Computed values

Within PBEsol, the (100) KCaAs surface (P4/nmm) (5.1 Å film) is found to have an E_vac − E_CBM of 1.80 eV.

Within HSE06, alpha-CaB2H8 (Fddd) is found to have a lattice parameter a of 7.427 Å, a lattice constant b of 8.731 Å and a lattice parameter c of 13.07 Å.

Within HSE06+D3(BJ), Va_{F}[0] (site 1 of 2) in InRhF₆ (C2/m) (32-atom cell) is found to have a calculated maximum gap around the Fermi energy of 2.888 eV, a calculated energy of the lowest unoccupied state relative to the highest occupied state of 2.888 eV, a total spin magnetic moment of the cell of 1 μ_B and a maximum local spin moment of 0.681 μ_B.

SiC₃N₄ (Pm) was studied in PBEsol, where its E_form equals 0.12 eV per atom.

Within MACE-MPA-0 (machine-learned potential), In₆PSb₅ (C2/m) is found to have a bulk modulus K of 47 GPa.

S_{P} (site 4 of 4) in Ge₄RuP₄ (P1) (1 in 16) was studied in HSE06, where its calculated maximum gap around the Fermi energy equals 1.752 eV and its calculated energy of the lowest unoccupied state relative to the highest occupied state equals 0.000 eV.

Within r²SCAN+SOC, La_{Sc} (14-fold site) in Sc₃VRu₄ (P4/mmm) (1 in 12) is found to have a N(E) within ~0.4 eV of E_F of 0.515 states/eV per atom.

the (100) CdHg₂Zn₂Se₅ surface (Imm2) (4.2 Å film) was studied in r²SCAN+rVV10, where its E_vac − E_VBM equals 5.48 eV.

the (101) Ti₅Ga₃ surface (I4/mcm) (6.6 Å film) was studied in r2SCAN, where its work function φ equals 3.90 eV.

the (100) V₂CoNi₂Si₄ surface (I4mm) (5.7 Å film) was studied in HSE06 (remark: doubtful: it includes the strain energy of another functional's geometry), where its surface energy σ equals 1.76 J/m^2.

Within r2SCAN, Mg_{Ir} in IrGe₄ (P3₁21) (1 in 6) is found to have a N(E) within ~0.4 eV of E_F of 0.272 states/eV per atom.

BaMgAg (P4/nmm) was studied in PBEsol (remark: without LO-TO splitting), where its highest Γ-point phonon frequency equals 209 1/cm.

the (010) Ga₃Al₂P₄Sb surface (Cm) (5.9 Å film) was studied in HISS (remark: doubtful: it includes the strain energy of another functional's geometry), where its surface energy σ equals 0.93 J/m^2.

Within PBEsol+DMFT, Sn_{Bi}[0] in Sr₃PdSn₃Bi₂ (P31m) (27-atom cell) is found to have a maximum long-time d-shell magnetic moment in the paramagnetic phase of 0.014 μ_B and a maximum short-time (τ = 0) d-shell moment of 0.627 μ_B.

Within HSE06, Ga3NPAs (Imm2) is found to have an atomic volume of 17.7 A^3/atom.

Within LDA, the (100) surface of VZnGa2 (I-4m2) (7.3 Å film) (remark: doubtful: the cells may be in different spin or electronic states, so their differences needn't come from the stated change) is found to have a work function φ of 4.21 eV.

the (100) SrPt₂GaAl surface (I-4m2) (4.2 Å film) was studied in TM (remark: doubtful: it includes the strain energy of another functional's geometry), where its surface energy σ equals 1.31 J/m^2.

Within HSE06, Pd_{Ni} in Li₂NiO₃ (C2/m) (1 in 12) is found to have a lattice parameter a of 4.845 Å, a lattice constant b of 8.382 Å, a lattice parameter c of 4.956 Å, a ⟨d⟩ from the doped site to its 6 NNs of 1.968 Å and a relative change in mean atomic volume of 1.235 %.

Mn₃Fe₃Co₅Si₅ (R3m) was studied in HSE06, where its N(E) within ~0.4 eV of E_F equals 0.226 states/eV per atom, its spin polarisation near the Fermi level equals 31.30 % and its maximum local spin moment equals 3.476 μ_B.

Within HSE06, Va_{Cu}[0] in BaLaCuO₄ (I4mm) (35-atom cell, from the pure elements) (remark: doubtful: it includes the strain energy of another functional's geometry) is found to have a formation energy of 2.60 eV.

the (100) LaPdNiGe₂ surface (P4/nmm) (6.3 Å film) was studied in r2SCAN, where its mean nearest-neighbour (NN) spacing equals 2.542 Å, its separation of the film's two opposite outermost atomic planes equals 4.495 Å and its shortest nearest-neighbor distance equals 2.308 Å.

the (001) In₂HfCl₂Br₄ surface (C2/m) (11.9 Å film) was studied in MACE-MPA-0 (machine-learned potential), where its surface energy σ equals 0.03 J/m^2.

Cd4Zn2S3Te3 (Cm) was studied in Stillinger-Weber (force field), where its elastic Debye temperature θ_D equals 245.6 K.

Hᵢ[0] in Ca₄ZnSn₂ (R-3m) (28-atom cell) was studied in r²SCAN+rVV10, where its calculated energy of the lowest unoccupied state relative to the highest occupied state equals 0.000 eV.